1. gas-phase ligand exchange MoO2(acac)2 + Al(CH3)3 → MoO2(acac)(CH3) + Al(acac)(CH3)2, acac: acetylacetonate: ωB97M-V//ωB97X-D3(BJ) (remark: not checked against measurements) activation enthalpy ΔH‡ at 298 K for the singlet pathway from isolated reactants -18.8 kJ mol⁻¹
2. zircon-type ZrSiO4, aluminum substituting for silicon (Al_Si), charge 0, spin 1/2, about Cs symmetry, nucleus: O with 1 Si at 1.63 Å and 2 Zr at 2.13 to 2.31 Å, 2.8 Å from the atom with the most spin, mean of 2 alike: r2SCAN on HSE06 geometries (remark: a lower, rearranged state exists; in a test radical the isotropic part was over 25% off the all-electron value) isotropic ¹⁷O hyperfine constant A_iso -5.84 MHz, uniaxial hyperfine constant b of the oxygen-17 nucleus (A∥ = a + 2b) -6.70 MHz
3. RuAl in Pm-3m, cleavage on the (311) plane, cut between atomic planes 0.45 Å apart, with Ru outermost on one side and Al on the other: r2SCAN meta-GGA (remark: r2SCAN probably overstates the clean faces' magnetism) unrelaxed separation energy at an opening displacement of 1.4 Å 3.986 J/m², unrelaxed separation energy at an opening displacement of 1.9 Å 4.888 J/m², unrelaxed separation energy at an opening displacement of 2.6 Å 5.533 J/m², unrelaxed separation energy at an opening displacement of 3.6 Å 5.864 J/m², decohesion energy for complete rigid separation 5.978 J/m²
4. SiH2I2 on fluorinated bixbyite Y2O3(111) (3.1 bridging F/nm²), coverage 0.52 per nm², intact: RPBE-D3//r2SCAN+rVV10 (remark: not checked against measurements; at best metastable, as a reacted form is lower in r2SCAN+rVV10) adsorption energy E_ads (negative = exothermic) -1.06 eV
5. clean (11-20) face of InN, reaction H2O(g) → OH* + H* (dissociative adsorption; OH goes to the In atom and H to the N atom) at two bonded surface atoms (bare In and bare N), 1.40 nm² cell: transition-state theory on r2SCAN+rVV10 (remark: this method missed its lab check on barriers; a higher saddle may lie on the way) log10 of the rate constant in s⁻¹ from the adsorbed state at 400 °C 7.1, log10 of the rate constant in s⁻¹ from the adsorbed state at 550 °C 8.3, log10 of the rate constant in s⁻¹ from the adsorbed state at 700 °C 9.1
6. α-cristobalite SiO2(101) with 4.9 single silanols per nm², band of the O-H stretch of hydrogen-bonded OH bonded to Si (one mode per cell) at the reacting site before the step O-MoOCl3* + H → O-MoOCl2* + HCl (earlier: MoOCl4 binds at O-H and loses Cl as HCl), 1.6 nm² cell: rev-vdW-DF2 (remark: such values missed their lab check in r2SCAN+rVV10) harmonic normal-mode frequency 3520 cm-1
7. diamond-cubic germanium in No. 227, complex formed by a hydrogen interstitial and a lattice vacancy (H_i–V_Ge), at the measured lattice, charge 0, spin 1/2, about Cs symmetry, nucleus: Ge with 4 Ge at 2.45 to 2.47 Å, 4.17 Å from the atom with the most spin, mean of 2 alike: DD-PBE0 on HSE06 geometries (remark: probably depends on the cell's size; sensitive to the k-mesh; rough, as it's sensitive to the k-mesh; the isotropic part lacks core polarization) ⁷³Ge isotropic HF parameter a -5.93 MHz, ⁷³Ge anisotropic hf coupling A_aniso (A∥ = A_iso + 2A_aniso) -2.24 MHz
8. cubic BAs in F-43m, Sn on B's site, in its lowest form at each charge: HSE06 hybrid DFT (remark: not checked against measurements) isotropic elastic dipole in charge state 0 (positive for lattice expansion) 21.3 eV
9. Al3Cu2 in No. 164, freestanding 1.14-nm-thick (10-10)-oriented thin film, 10 atomic layers, both faces Al-terminated: r2SCAN meta-GGA DOS at EF 0.283 states/(eV atom)
10. amorphous Ta2O5 surface with an OH density of 4.7 nm⁻², reaction O-H* + O-AlCl2* → (O)2AlCl* + HCl (later ligand exchange; following O-H* + AlCl3 → O-AlCl2* + HCl; the grafted Al is bonded to one O and two OH of the surface), 1.27 nm² cell: ωB97M-V//r2SCAN+rVV10 (remark: not checked against measurements; one patch of a glass that a learned potential made) reaction energy including product desorption 1.43 eV, energy of reaction to the adsorbed products (desorption not included) 1.14 eV, energy needed to release the adsorbed product into the gas phase 0.29 eV
11. gaseous MoF5(hmds)⁻, doublet, anion of: (bis(trimethylsilyl)amido)pentafluoromolybdenum: ωB97X-D3(BJ) most positive spin population of an individual fluorine atom from Hirshfeld analysis 0.05, Hirshfeld spin population on the bis(trimethylsilyl)amido ligand 0.02
12. monoclinic gallia, complex formed by nitrogen substituting for oxygen and nitrogen substituting for oxygen (N_O–N_O), charge +2, at a 3-fold site of O, Ci symmetry, local vibrational mode: the only one, mainly a stretch of N-N: r2SCAN meta-GGA kinetic energy distribution (KED) fraction for one of the two N atoms in the defect 0.50, fraction of the mode's kinetic energy on the other of the two defect N atoms 0.50
13. single Mo adatom on Al(111) with Mn in a quarter of its top layer: DFT (PBEsol) (remark: not checked against measurements; the adatom is metastable, as it's lower once it enters or rearranges the surface; a lower route may have been missed; the adatom is partly embedded, or the surface buckles under it; the added element's arrangement is assumed) hopping barrier along the easiest diffusion direction 2.982 eV
14. amorphous indium gallium oxide with an atomic In:Ga ratio of 2:1, O atom (bonded to 2 In and 1 Ga; to 2 In and 2 Ga without the defect; 3.25 Å from the defect) at interstitial H (charge +1; as a hydroxyl; nearest metals In at 2.6 Å, Ga at 2.6 Å, In at 2.7 Å, In at 2.8 Å and In at 3.5 Å): HSE06 on r2SCAN geometries (remark: such values missed their lab check; a learned potential made the glass) NQCC C_Q for ¹⁷O 3.49 MHz
15. the transition state of the gas-phase protolysis Al(C2H5)3 + HBr → Al(C2H5)2Br + C2H6, singlet path: ωB97X-D3(BJ) Al-C distance (breaking bond) 2.03 Å, Mayer bond order of the scissile aluminum–carbon bond 0.87, H-Br distance (breaking bond) 1.52 Å, Mayer bond order of the scissile hydrogen–bromine bond 0.72, incipient Al–Br bond distance 2.72 Å, Mayer's bond order for the nascent aluminum-bromine bond 0.35
16. N on Si's site near the interface of pseudomorphic Si0.75Ge0.25 on Si(001), 3.7 Å into the Si from interface 1, at a site bonded to 4 Si: HISS (remark: one site in one model; the same calculation in HSE06 missed its lab check) +1/0 CTL relative to the Si0.75Ge0.25 VBM 0.19 eV, 0/-1 CTL relative to the Si0.75Ge0.25 VBM 0.91 eV
17. bare Ir(111), band of the bend of IrH bonded to 9 Ir and Si (the higher in wavenumber of 2 such; one mode per cell) at the reacting site after the step SiH3* → SiH2* + H* (earlier: SiH4 dissociates at its bond to H), 1.0 nm² cell: DFT (PBEsol) (remark: such values missed their lab check in r2SCAN+rVV10; one H had left the Si atom beforehand, which the equation doesn't show; the product may have lower forms) harmonic normal-mode frequency 388 cm-1
18. Al2O3 on (001) germanium, O vacancy (charge +2; 3.5 Å into the amorphous Al2O3 from the interface; nearest its centre are O at 1.9 Å, Al at 1.9 Å and Al at 2.0 Å) in a stack: PBEsol on HSE06 geometries (remark: atoms' shifts narrowly missed their lab check; one small model of the interface; includes a wider rearrangement of the stack) defect-induced O 1s XPS binding energy shift in the initial-state approximation for the one atom of the higher-valued of 2 types located 2.7 Å from the center of the defect 1.36 eV, initial-state Al 2p BE with the defect minus that without it, for one atom 2.8 Å from the defect center 0.87 eV, initial-state O 1s BE with the defect minus that without it, for one atom 3.1 Å from the defect center 0.88 eV, initial-state O 1s BE with the defect minus that without it, for one atom 3.2 Å from the defect center -1.37 eV, initial-state O 1s BE with the defect minus that without it, for one atom 3.4 Å from the defect center 0.65 eV, initial-state Al 2p BE with the defect minus that without it, for one atom 3.5 Å from the defect center 0.62 eV
19. oxygen vacancy (V_O) close to the interface of arsenic-terminated GaAs(001) with Al2O3, 2.2 Å into the amorphous Al2O3 from interface 1, the upper As-terminated (001) face of GaAs against Al2O3, total charge +1, reaction: H in the O vacancy → the vacancy + H on a nearby anion: r2SCAN + harmonic transition-state theory (remark: one path at one site in one model; more than one step, with one saddle converged; only H's modes are counted; no tunnelling; not checked against measurements) factor by which the forward reaction is faster with hydrogen than with deuterium at 125 °C 2.0, factor by which the forward reaction is faster with hydrogen than with deuterium at 400 °C 1.6, factor by which the reverse reaction is faster with hydrogen than with deuterium at 125 °C 4.9, factor by which the reverse reaction is faster with hydrogen than with deuterium at 400 °C 2.7
20. ZrN in Fm-3m, randomly placed W atoms on Zr sites, 2.9 per 100 lattice sites, or 6% of the Zr sites, atoms at rest, averaged over directions: LDA + Kubo-Greenwood on PBEsol geometries residual resistivity ρ0 18.4 μΩ·cm, specific residual resistivity of the defects ρ0/c 6.4 μΩ cm per % of sites
21. non-crystalline InGaZnO4, In atom (neighbours O at 2.12, 2.13, 2.14, 2.16, 2.19 and 2.24 Å; nearest metal Zn at 3.05 Å; 2.8 Å from the defect) at interstitial H (charge +1; as a hydroxyl; nearest metals Ga at 2.3 Å, In at 2.5 Å, Zn at 2.5 Å, In at 2.8 Å and In at 3.4 Å): r2SCAN meta-GGA (remark: not checked against measurements; a learned potential made the glass; includes a lasting rearrangement of the glass; without the cell's charged background, about 0.2 eV higher per unit of positive charge; with the core hole its sign may differ) In 1s binding energy shift in the initial-state approximation, relative to the In mean in the pristine film -0.69 eV, initial-state In 1s core-level shift (CLS) from the same atom's binding energy in the pristine structure -0.54 eV
22. (CH3)3CNH2* → CH3C(CH2)(CH3)NH2* + H* on Ru(0001) precovered with 2.9 PF3/nm², 1.02 nm² cell: rev-vdW-DF2 stretched C-H bond length in the TS geometry (bond breaking) 1.59 Å, magnitude of the imaginary vibrational wavenumber at the saddle point, slab kept rigid 936 cm-1, transition-state net Bader charge of the adsorbate 0.06 e, ZPE(TS) − ZPE(reactant state) -0.15 eV
23. h-BN in P63/mmc, C on N's site next to O on N's site, at the measured lattice, charge +1, spin 1/2, about Cs symmetry: DD-PBE0 on HSE06 geometries total net spin on boron atoms 0.14 electrons, total net spin on carbon atoms 0.60 electrons, total net spin on nitrogen atoms 0.25 electrons, total net spin on oxygen atoms 0.01 electrons
24. the reactant complex of the gas-phase protolysis WH2Cp2 + HBr → WH2CpBr + CpH, singlet: ωB97X-D3(BJ) entropy minus the summed entropies of the isolated reactants, all at 1 bar and 298 K -130.7 J/(mol K), sum of Hirshfeld charges on the atoms of the first reactant 0.11 e